compound & symmetry & system & functional & remark & result \\
\hline
AlSb & F-43m & interstitial Au, in the growth that favours it most, with chemical potentials relative to the elements of -0.42 eV for Au & r2SCAN+rVV10 with HSE06 band edges & a lower state may be missing; not checked against measurements & ΔEf(q = +1) with the Fermi energy at the VBM 1.02 eV; ΔEf(q = -1) with the Fermi energy at the VBM 2.96 eV \\
carborundum (SiC) & P63mc, hexagonal & Sn_Si at the Si core of the vacancy-type Frank partial dislocation, 4H polytype, b = 1/4[0001], line direction ⟨11-20⟩, fault plane (0001), lowest-energy core found, one defect every 12.3 Å along the line & DFT (r2SCAN) & - & nearest-neighbor distance of Sn at the dislocation core, charge state 0 2.14 Å; Löwdin charge on Sn at the dislocation core in charge state 0 1.02 e; distance of the lowest-energy site from the dislocation core centre, charge state 0 2.0 Å; excess Voronoi volume of its most stable site in the clean dislocation core, for charge state 0 13.7 % \\
molybdenite (moly disulfide) & P63/mmc, hexagonal & carbon substitutional on sulfur neighboring a rhenium substitutional on molybdenum, 2H polytype, at the measured lattice, charge -1, Cs symmetry, local vibrational mode: the 2nd highest of 3 & hybrid DFT (HSE06) & - & harmonic frequency ω 606 1/cm \\
diamond cubic elemental silicon & Fd-3m, cubic & platinum substitutional neighboring a tin substitutional, charge +1, spin 1/2, about Cs symmetry, nucleus: Pt with 3 Si at 2.34 to 2.35 Å and 1 Sn at 2.59 Å, part of the defect, 2.35 Å from the atom with the most spin & DD-PBE0 on HSE06 geometries & - & Voronoi atomic spin population ρ 0.172 electrons \\
MoSi2 & I4/mmm & dissolved Os, rich limits set by the pure elements or spontaneous vacancies, ignoring other compounds & DFT (r2SCAN) & this method missed its lab check; may not be converged with the cell's size; this route is in doubt & equilibrium activation energy for diffusion by the Mo vacancy mechanism, relative to its most stable site (Mo-rich limit) 10.11 eV; Si-rich equilibrium activation enthalpy of diffusion via V_Mo, with its most stable site as the zero of energy 8.70 eV \\
Si2Cl6 adsorbed on Si-terminated CoSi2(111) precovered with 1.3 iPr-amd per nm² & - & 1.49 nm² cell, iPr-amd: N,N'-diisopropylacetamidinate & optB88-vdW//rev-vdW-DF2 & the same calculation in rev-vdW-DF2 missed its lab check on clean surfaces & Ead (negative = bound) -0.75 eV \\
a-Ga-Zn-O (cation ratio Ga:Zn = 2:1) & - & Zn atom (bonded to 4 O; 3.99 Å from the defect) at interstitial H (charge -1; as H on metal; nearest metals Ga at 1.6 Å, Ga at 2.5 Å, Ga at 2.9 Å, Ga at 3.0 Å and Ga at 3.2 Å) & DFT (r2SCAN) & such values missed their lab check; a learned potential made the glass; usually not the lowest form at this charge & QCC C_Q for Zn-67 26.4 MHz; EFG asymmetry parameter η 0.05 \\
amorphous indium gallium zinc oxide with an atomic ratio of In:Ga:Zn = 10:1:1 & - & O atom (bonded to 3 In and 1 Zn at 1.99 to 2.18 Å), defect-free, melt-quenched sample 7 & LAK on r2SCAN geometries & such values missed their lab check; a learned potential made the glass & ¹⁷O QCC (C_Q) 1.49 MHz \\
copper (Cu) & Fm-3m, cubic & ordered substitutional alloy with S occupying 1/16 of the Cu sites, neutral Cu15S cell with Im-3m symmetry, [110] tension, lateral contraction and shears free to relax & RPBE & not checked against measurements; earlier instabilities weren't tested & theoretical tensile strength, taken at the first true-stress peak 3.58 GPa; engineering tensile strain at peak stress 7.5 %; solute-induced relative change in the host's ideal strength in tension -19.2 % \\
Si–N bond cleavage in water of the SiON model cluster Si(OSiH3)2(NH2)–NHSiH3 by HF with added H3PO4 & - & 3 extra explicit H2O, [preassociated etchant] = 1 M, associative mechanism & r2SCAN-D4/SMD//B3LYP-D4 & this method missed its lab check & Gibbs free energy change for forming the third intermediate (adduct) from the isolated reactants at 25 °C -76.3 kJ/mol; ΔG(TS4) vs. separated reactants (Si–O cleavage, 25 °C) -20.9 kJ/mol; ΔG for forming the fourth intermediate, an adduct, from the isolated reactants at 25 °C -32.5 kJ/mol; Gibbs energy of the fifth transition state relative to the separated reactants (Si-O forms, 25 °C) -5.8 kJ/mol; free energy of intermediate 5 (adduct) at 25 °C with respect to the separated reactants -48.9 kJ/mol; relative free energy ΔG of the adduct intermediate Int6 at 25 °C with the separated reactants taken as zero -59.3 kJ/mol \\
amorphous indium gallium zinc oxide with an atomic ratio of In:Ga:Zn = 1:1:4 & - & O atom (bonded to 1 Ga and 3 Zn; 3.27 Å from the defect) at interstitial H (charge -1; as H on metal; nearest metals Zn at 1.6 Å, Ga at 2.2 Å, Ga at 2.6 Å, Ga at 3.0 Å and Zn at 3.1 Å) & DFT (r2SCAN) & such values missed their lab check; a learned potential made the glass; usually not the lowest form at this charge; includes a lasting rearrangement of the glass & ¹⁷O QCC (C_Q) 4.38 MHz; EFG asymmetry parameter η 0.31 \\
β-phase Si3N4(0001) with Si–H at 6.0 per nm² and NH at 6.0 per nm² & - & one impact of a neutral 25 eV Ar atom, incident along the surface normal, aim point 0.1 Å from the topmost Si, trajectory 0.90 Å from H (1.0 Å above the top) and 0.10 Å from Si (0.1 Å below the top), T = 0 K & r2SCAN molecular dynamics & one trajectory, not a mean & maximum E_recoil over all H atoms of the slab 0.77 eV \\
zircon-type ZrSiO4 & - & chlorine–vacancy pair moving on the oxygen sublattice, path: the lowest for long-range travel, charge +1 & DD-r2SCAN & not checked against measurements & lowest principal value of the elastic dipole difference, saddle point minus orientation-averaged ground state (positive = expansive) -13.3 eV; ΔP2 (ΔP1 ≤ ΔP2 ≤ ΔP3), principal values of the saddle-point elastic dipole minus the orientation-averaged ground-state dipole, positive = expansive -4.0 eV; highest principal value of the activation elastic dipole tensor (saddle point minus orientation-averaged ground state, positive for expansion) 14.1 eV \\
hexafluoroacetylacetone (enol) adsorbed on aminated monoclinic HfO2(001), with 3.8 bridging NH2 and 3.8 bridging OH per nm² & - & coverage 0.95 per nm², reacted: split into C5HO2F6 (on Hf) and H (on O), 1 O-H bond opened & RPBE-D3//r2SCAN+rVV10 & not checked against measurements; the surface is metastable, as it has a lower form; other products may be lower & energy of reactive adsorption from the gas phase, negative for exothermic adsorption -1.14 eV \\
a-Ga-Zn-O (cation ratio Ga:Zn = 1:1) & - & O vacancy (charge +1; the missing O was bonded to 1 Ga and 2 Zn; nearest metals Zn at 1.7 Å, Ga at 1.9 Å, Zn at 2.1 Å, Ga at 3.1 Å and Ga at 3.4 Å) & hybrid DFT (HSE06) & not checked against measurements; a learned potential made the glass & energy above the average of the two neighbouring charge states (positive values indicate a form that is never stable) 1.63 eV \\
diamond(110) covered with H & - & neutral As atom on C's site, cell cross-section 1.07 nm² parallel to the surface & r2SCAN+rVV10 & a carrier lies partly on the slab's underside; includes a rearrangement of the surface & Bader charge of As in the top atomic layer 0.84 e \\
pristine (111) facet of Ir & - & ordered monolayer of the phosphonic acid C6H7O3P (R-PO(OH)2 → RPO3H* + ½ H2, R = phenyl), packing density 4.49 molecules/nm², 2 per supercell & optB88-vdW on rev-vdW-DF2 geometries & this kind of calculation missed its lab check; such changes were mostly too negative; noisy by about 0.05 eV & WF shift vs. uncoated substrate -2.50 eV \\
the reaction N2H4* + Cl* → NH2NH* + HCl* on Ru(0001) precovered with 5.9 Cl per nm² & - & 1.02 nm² cell & RPBE//rev-vdW-DF2 & not checked against measurements & reaction energy with each species adsorbed separately 0.98 eV \\
the aqueous cleavage of the Si-C bond of Si(OH)F2-CH2SiH3 (a cluster model of SiC or SiCO) by HF with H3O⁺ & - & 3 further explicit waters, etchant at 1 mol/L, its parts already together, associative path & ωB97M-V/SMD//B3LYP-D4 & this method missed its lab check & gas-phase electronic contribution to ΔG‡ at 25 °C 44.1 kJ/mol; implicit solvation term in ΔG‡ (25 °C) 33.2 kJ/mol; ΔZPVE term in ΔG‡ (25 °C) 11.6 kJ/mol; thermal enthalpy component of the free energy barrier at 25 °C -0.3 kJ/mol; activation entropy term −TΔS‡ at 25 °C 55.7 kJ/mol \\
Ge-Te bond oxidation in an aqueous medium with H2O2 as the oxidizing agent (GeTe represented by a GeH2(OH)-TeGeH3 cluster) & - & 3 further explicit waters, etchant at 1 mol/L, a second alternative to the lowest path found, multistep oxidation & ωB97M-V/SMD//B3LYP-D4 & this method missed its lab check & activation free energy at 25 °C (largest rise from the reactants or any earlier minimum) 126.2 kJ/mol \\
Fd-3m diamond containing 2.8×10²¹ cm⁻³ of substitutional In (1.56% of all C sites) & - & neutral dopants in a periodic supercell, undoped r2SCAN lattice parameters, without SOC & HSE06 on r2SCAN geometries & not checked against measurements; one dopant per cell can't show mixed charge states & number of free carriers per dopant atom in the host bands 0.00 \\
α-cristobalite SiO2(101) slab bearing 4.9 single silanols (≡Si-OH) per square nanometer of surface & - & band of the torsion of OH bonded to Si (mixed with the symmetric N-C stretch of CH3 bonded to N; rock of CH3 bonded to N; one mode per cell) at the reacting site after the step O-H* + SiMe2(NMe2)2 → O-SiMe(NMe2)2* + CH4, cell covering 1.6 square nanometres & r2SCAN+rVV10 & not checked against measurements; the product may have lower forms & IR intensity per cell with the field normal to the surface 0.0 km/mol \\
the reaction Sc(Me-amd)Cp2* → Sc(CH3NC(CH3)NCH2)Cp2* + H* on Sc/Si-terminated ScSi(010) (axes c < a < b) & - & Me-amd: N,N'-dimethylacetamidinate & RPBE//rev-vdW-DF2 & an adsorbate's ring lies on the surface, and has nearly left its metal; further bonds break past the saddle & Ea from the adsorbed reactant 1.10 eV \\
amorphous SiOₓ with x = 1.75 (modelled as Si40O70) & - & reaction Si-Si + HBr → Si-Br + H-Si of one molecule with one Si-Si bond, at one 2.32 Å bond picked for a low transition state, with the attacked Si bonded to 3 O and 1 Si, and the leaving Si to 3 O and 1 Si at angles of 104°, 114° and 115° to the bond & PBE0-D3(BJ) on r2SCAN+rVV10 geometries & the same calculation in r2SCAN+rVV10 missed its lab check on reaction energies; the glass is a bond-switching model; other bonds change too & ΔE_rxn (vs. free molecule + empty glass, negative = favourable) 0.23 eV \\